Q: What does Boltzmann equation in r2SCAN+U give for Fe₄O₃F₅ in Cmcm, no. 63 (remark: without scattering by spins)?
A: The ratio of the best direction's lattice thermal conductivity to the worst's at 300 K by the Boltzmann equation in r2SCAN+U is 1.41, the lattice thermal conductivity in its worst direction at 300 K by the Boltzmann equation in r2SCAN+U is 5.82 W/(m K), the mean lattice thermal conductivity at 300 K by the Boltzmann equation in r2SCAN+U is 6.84 W/(m K) and the mean lattice thermal conductivity in r2SCAN+U at 300 K in grains of 50 nm is 4.8 W/(m K).

Q: What does Boltzmann equation in r2SCAN+U give for CdZn3Ni4Pd2Pt2O16 in Pmm2 (remark: without scattering by spins)?
A: The ratio of the best direction's lattice thermal conductivity to the worst's at 300 K by the Boltzmann equation in r2SCAN+U is 1.62, the lattice thermal conductivity in its worst direction at 300 K by the Boltzmann equation in r2SCAN+U is 12.12 W/(m K), the mean lattice thermal conductivity at 300 K by the Boltzmann equation in r2SCAN+U is 14.77 W/(m K) and the mean lattice thermal conductivity in r2SCAN+U at 300 K in grains of 50 nm is 4.9 W/(m K).

Task: estimate the Boltzmann equation in r2SCAN+U result for AgFeV₂O₇ in P1̄, no. 2 (remark: without scattering by spins).
Answer: ratio of the best direction's lattice thermal conductivity to the worst's at 300 K by the Boltzmann equation in r2SCAN+U 1.08, lattice thermal conductivity in its worst direction at 300 K by the Boltzmann equation in r2SCAN+U 1.63 W/(m K) and mean lattice thermal conductivity in r2SCAN+U at 300 K 1.70 W/(m K)

Q: What does Boltzmann equation in r2SCAN+U give for Mg₃VO₄ in P2/c, no. 13 (remark: without scattering by spins)?
A: The ratio of the best direction's lattice thermal conductivity to the worst's at 300 K by the Boltzmann equation in r2SCAN+U is 1.34, the lattice thermal conductivity in its worst direction at 300 K by the Boltzmann equation in r2SCAN+U is 19.62 W/(m K) and the mean lattice thermal conductivity in r2SCAN+U at 300 K is 23.22 W/(m K).

Task: estimate the Boltzmann equation in r2SCAN+U result for Y₃VO₆ in R3̄, no. 148 (remark: without scattering by spins).
Answer: ratio of the best direction's lattice thermal conductivity to the worst's at 300 K by the Boltzmann equation in r2SCAN+U 1.06, lattice thermal conductivity in its worst direction at 300 K by the Boltzmann equation in r2SCAN+U 4.34 W/(m K) and mean lattice thermal conductivity in r2SCAN+U at 300 K 4.50 W/(m K)

Task: estimate the Boltzmann equation in r2SCAN+U result for AlMoO4 in Cmmm (remark: without scattering by spins).
Answer: ratio of the best direction's lattice thermal conductivity to the worst's at 300 K by the Boltzmann equation in r2SCAN+U 1.31, lattice thermal conductivity in its worst direction at 300 K by the Boltzmann equation in r2SCAN+U 18.26 W/(m K), mean lattice thermal conductivity at 300 K by the Boltzmann equation in r2SCAN+U 21.78 W/(m K) and mean lattice thermal conductivity in r2SCAN+U at 300 K in grains of 20 nm 9.0 W/(m K)

Q: What does Boltzmann equation in r2SCAN+U give for LiNiCr(PO4)2 in Pmn21 (remark: without scattering by spins)?
A: The ratio of the best direction's lattice thermal conductivity to the worst's at 300 K by the Boltzmann equation in r2SCAN+U is 1.46, the lattice thermal conductivity in its worst direction at 300 K by the Boltzmann equation in r2SCAN+U is 7.49 W/(m K) and the mean lattice thermal conductivity in r2SCAN+U at 300 K is 9.70 W/(m K).

Q: What does Boltzmann equation in r2SCAN+U give for V2WO6 in P42/mnm (remark: without scattering by spins)?
A: The ratio of the best direction's lattice thermal conductivity to the worst's at 300 K by the Boltzmann equation in r2SCAN+U is 1.41, the lattice thermal conductivity in its worst direction at 300 K by the Boltzmann equation in r2SCAN+U is 8.16 W/(m K) and the mean lattice thermal conductivity in r2SCAN+U at 300 K is 10.41 W/(m K).

Task: estimate the Boltzmann equation in r2SCAN+U result for MnSeO₃ in Pnma, no. 62 (remark: without scattering by spins).
Answer: ratio of the best direction's lattice thermal conductivity to the worst's at 300 K by the Boltzmann equation in r2SCAN+U 1.06, lattice thermal conductivity in its worst direction at 300 K by the Boltzmann equation in r2SCAN+U 3.46 W/(m K), mean lattice thermal conductivity at 300 K by the Boltzmann equation in r2SCAN+U 3.57 W/(m K) and mean lattice thermal conductivity in r2SCAN+U at 300 K in grains of 20 nm 2.2 W/(m K)

Q: What does Boltzmann equation in r2SCAN+U give for Na₄NiRuO₆ in C2, no. 5 (remark: without scattering by spins)?
A: The ratio of the best direction's lattice thermal conductivity to the worst's at 300 K by the Boltzmann equation in r2SCAN+U is 1.39, the lattice thermal conductivity in its worst direction at 300 K by the Boltzmann equation in r2SCAN+U is 3.24 W/(m K) and the mean lattice thermal conductivity in r2SCAN+U at 300 K is 3.75 W/(m K).

Task: estimate the Boltzmann equation in r2SCAN+U result for ZnNi₄O₅ in C2/m, no. 12 (remark: without scattering by spins).
Answer: ratio of the best direction's lattice thermal conductivity to the worst's at 300 K by the Boltzmann equation in r2SCAN+U 1.50, lattice thermal conductivity in its worst direction at 300 K by the Boltzmann equation in r2SCAN+U 15.21 W/(m K) and mean lattice thermal conductivity in r2SCAN+U at 300 K 19.3 W/(m K)

Q: What does Boltzmann equation in r2SCAN+U give for La₅Mo₂O₁₂ in C2, no. 5 (remark: without scattering by spins)?
A: The ratio of the best direction's lattice thermal conductivity to the worst's at 300 K by the Boltzmann equation in r2SCAN+U is 1.30, the lattice thermal conductivity in its worst direction at 300 K by the Boltzmann equation in r2SCAN+U is 3.76 W/(m K) and the mean lattice thermal conductivity in r2SCAN+U at 300 K is 4.22 W/(m K).

Task: estimate the Boltzmann equation in r2SCAN+U result for Ni3O4 in Cmmm (remark: without scattering by spins).
Answer: ratio of the best direction's lattice thermal conductivity to the worst's at 300 K by the Boltzmann equation in r2SCAN+U 2.04, lattice thermal conductivity in its worst direction at 300 K by the Boltzmann equation in r2SCAN+U 17.40 W/(m K) and mean lattice thermal conductivity at 300 K by the Boltzmann equation in r2SCAN+U 23.74 W/(m K)

Task: estimate the Boltzmann equation in r2SCAN+U result for ZnNi₂O₄ in I4₁/a, no. 88 (remark: without scattering by spins).
Answer: ratio of the best direction's lattice thermal conductivity to the worst's at 300 K by the Boltzmann equation in r2SCAN+U 1.06, lattice thermal conductivity in its worst direction at 300 K by the Boltzmann equation in r2SCAN+U 21.54 W/(m K) and mean lattice thermal conductivity in r2SCAN+U at 300 K 22.0 W/(m K)

Q: What does Boltzmann equation in r2SCAN+U give for V₃Si₂O₈ in Pc, no. 7 (remark: without scattering by spins)?
A: The ratio of the best direction's lattice thermal conductivity to the worst's at 300 K by the Boltzmann equation in r2SCAN+U is 1.04, the lattice thermal conductivity in its worst direction at 300 K by the Boltzmann equation in r2SCAN+U is 14.40 W/(m K) and the mean lattice thermal conductivity in r2SCAN+U at 300 K is 14.64 W/(m K).

Q: What does Boltzmann equation in r2SCAN+U give for Cu₂NiO₃ in Pmmn, no. 59 (remark: without scattering by spins)?
A: The ratio of the best direction's lattice thermal conductivity to the worst's at 300 K by the Boltzmann equation in r2SCAN+U is 1.63, the lattice thermal conductivity in its worst direction at 300 K by the Boltzmann equation in r2SCAN+U is 15.59 W/(m K) and the mean lattice thermal conductivity in r2SCAN+U at 300 K is 20.4 W/(m K).

Q: What does Boltzmann equation in r2SCAN+U give for PbBiMnO₄ in Pc, no. 7 (remark: without scattering by spins)?
A: The ratio of the best direction's lattice thermal conductivity to the worst's at 300 K by the Boltzmann equation in r2SCAN+U is 1.82, the lattice thermal conductivity in its worst direction at 300 K by the Boltzmann equation in r2SCAN+U is 0.58 W/(m K) and the mean lattice thermal conductivity in r2SCAN+U at 300 K is 0.76 W/(m K).

Task: estimate the Boltzmann equation in r2SCAN+U result for CuBe₂CoO₄ in I4̄, no. 82 (remark: without scattering by spins).
Answer: ratio of the best direction's lattice thermal conductivity to the worst's at 300 K by the Boltzmann equation in r2SCAN+U 1.12, lattice thermal conductivity in its worst direction at 300 K by the Boltzmann equation in r2SCAN+U 10.90 W/(m K) and mean lattice thermal conductivity in r2SCAN+U at 300 K 11.7 W/(m K)

Q: What does Boltzmann equation in r2SCAN+U give for V₂SiO₄ in Fd3̄m, no. 227 (remark: without scattering by spins)?
A: The ratio of the best direction's lattice thermal conductivity to the worst's at 300 K by the Boltzmann equation in r2SCAN+U is 1.00, the lattice thermal conductivity in its worst direction at 300 K by the Boltzmann equation in r2SCAN+U is 39.59 W/(m K) and the mean lattice thermal conductivity in r2SCAN+U at 300 K is 39.6 W/(m K).

Q: What does Boltzmann equation in r2SCAN+U give for T′-phase La₂CuO₄ (remark: without scattering by spins)?
A: The ratio of the best direction's lattice thermal conductivity to the worst's at 300 K by the Boltzmann equation in r2SCAN+U is 1.93, the lattice thermal conductivity in its worst direction at 300 K by the Boltzmann equation in r2SCAN+U is 4.36 W/(m K) and the mean lattice thermal conductivity at 300 K by the Boltzmann equation in r2SCAN+U is 7.06 W/(m K).

Task: estimate the Boltzmann equation in r2SCAN+U result for Li₂Mn₂OF₆ in P1̄, no. 2 (remark: without scattering by spins).
Answer: ratio of the best direction's lattice thermal conductivity to the worst's at 300 K by the Boltzmann equation in r2SCAN+U 1.46, lattice thermal conductivity in its worst direction at 300 K by the Boltzmann equation in r2SCAN+U 1.78 W/(m K) and mean lattice thermal conductivity in r2SCAN+U at 300 K 2.30 W/(m K)

Q: What does Boltzmann equation in r2SCAN+U give for Ni4Ta2O9 in P-3c1 (remark: without scattering by spins)?
A: The ratio of the best direction's lattice thermal conductivity to the worst's at 300 K by the Boltzmann equation in r2SCAN+U is 1.01, the lattice thermal conductivity in r2SCAN+U at 300 K in the worst direction is 8.10 W/(m K) and the mean lattice thermal conductivity at 300 K by the Boltzmann equation in r2SCAN+U is 8.17 W/(m K).

Q: What does Boltzmann equation in r2SCAN+U give for TiVO₃ in R3c, no. 161 (remark: without scattering by spins)?
A: The ratio of the best direction's lattice thermal conductivity to the worst's at 300 K by the Boltzmann equation in r2SCAN+U is 1.20, the lattice thermal conductivity in its worst direction at 300 K by the Boltzmann equation in r2SCAN+U is 14.05 W/(m K) and the mean lattice thermal conductivity in r2SCAN+U at 300 K is 15.0 W/(m K).

Q: What does Boltzmann equation in r2SCAN+U give for Ba₂SrY₂Cu₂PtO₁₀ in C2/m, no. 12 (remark: without scattering by spins)?
A: The ratio of the best direction's lattice thermal conductivity to the worst's at 300 K by the Boltzmann equation in r2SCAN+U is 1.53, the lattice thermal conductivity in its worst direction at 300 K by the Boltzmann equation in r2SCAN+U is 2.93 W/(m K) and the mean lattice thermal conductivity in r2SCAN+U at 300 K is 3.87 W/(m K).

Q: What does Boltzmann equation in r2SCAN+U give for MgNi₄O₈ in R3̄m, no. 166 (remark: without scattering by spins)?
A: The ratio of the best direction's lattice thermal conductivity to the worst's at 300 K by the Boltzmann equation in r2SCAN+U is 4.59, the lattice thermal conductivity in its worst direction at 300 K by the Boltzmann equation in r2SCAN+U is 9.68 W/(m K) and the mean lattice thermal conductivity in r2SCAN+U at 300 K is 32.9 W/(m K).

Q: What does Boltzmann equation in r2SCAN+U give for Zn₂VO₄ in Imma, no. 74 (remark: without scattering by spins)?
A: The ratio of the best direction's lattice thermal conductivity to the worst's at 300 K by the Boltzmann equation in r2SCAN+U is 1.50, the lattice thermal conductivity in its worst direction at 300 K by the Boltzmann equation in r2SCAN+U is 5.78 W/(m K) and the mean lattice thermal conductivity in r2SCAN+U at 300 K is 6.80 W/(m K).

Task: estimate the Boltzmann equation in r2SCAN+U result for NiPtO₃ in C2/m, no. 12 (remark: without scattering by spins).
Answer: ratio of the best direction's lattice thermal conductivity to the worst's at 300 K by the Boltzmann equation in r2SCAN+U 1.29, lattice thermal conductivity in its worst direction at 300 K by the Boltzmann equation in r2SCAN+U 11.95 W/(m K) and mean lattice thermal conductivity in r2SCAN+U at 300 K 14.2 W/(m K)

Task: estimate the Boltzmann equation in r2SCAN+U result for SrCu₂O₃ in Cmmm, no. 65 (remark: without scattering by spins).
Answer: ratio of the best direction's lattice thermal conductivity to the worst's at 300 K by the Boltzmann equation in r2SCAN+U 2.75, lattice thermal conductivity in its worst direction at 300 K by the Boltzmann equation in r2SCAN+U 4.62 W/(m K) and mean lattice thermal conductivity in r2SCAN+U at 300 K 8.64 W/(m K)

Task: estimate the Boltzmann equation in r2SCAN+U result for Mg2FeSbO6 in R3 (remark: without scattering by spins).
Answer: ratio of the best direction's lattice thermal conductivity to the worst's at 300 K by the Boltzmann equation in r2SCAN+U 1.08, lattice thermal conductivity in its worst direction at 300 K by the Boltzmann equation in r2SCAN+U 11.95 W/(m K), mean lattice thermal conductivity at 300 K by the Boltzmann equation in r2SCAN+U 12.27 W/(m K) and mean lattice thermal conductivity in r2SCAN+U at 300 K in grains of 20 nm 3.8 W/(m K)

Q: What does Boltzmann equation in r2SCAN+U give for SrW₂O₆ in C2/m, no. 12 (remark: without scattering by spins)?
A: The ratio of the best direction's lattice thermal conductivity to the worst's at 300 K by the Boltzmann equation in r2SCAN+U is 1.94, the lattice thermal conductivity in its worst direction at 300 K by the Boltzmann equation in r2SCAN+U is 2.98 W/(m K), the mean lattice thermal conductivity at 300 K by the Boltzmann equation in r2SCAN+U is 4.67 W/(m K) and the mean lattice thermal conductivity in r2SCAN+U at 300 K in grains of 50 nm is 3.0 W/(m K).

Task: estimate the Boltzmann equation in r2SCAN+U result for WBO₃ in C2/c, no. 15 (remark: without scattering by spins).
Answer: ratio of the best direction's lattice thermal conductivity to the worst's at 300 K by the Boltzmann equation in r2SCAN+U 1.24, lattice thermal conductivity in its worst direction at 300 K by the Boltzmann equation in r2SCAN+U 26.53 W/(m K), mean lattice thermal conductivity at 300 K by the Boltzmann equation in r2SCAN+U 29.11 W/(m K) and mean lattice thermal conductivity in r2SCAN+U at 300 K in grains of 20 nm 5.5 W/(m K)

Q: What does Boltzmann equation in r2SCAN+U give for HfV2O6 in C2/m (remark: without scattering by spins)?
A: The ratio of the best direction's lattice thermal conductivity to the worst's at 300 K by the Boltzmann equation in r2SCAN+U is 1.87, the lattice thermal conductivity in its worst direction at 300 K by the Boltzmann equation in r2SCAN+U is 4.74 W/(m K) and the mean lattice thermal conductivity in r2SCAN+U at 300 K is 7.02 W/(m K).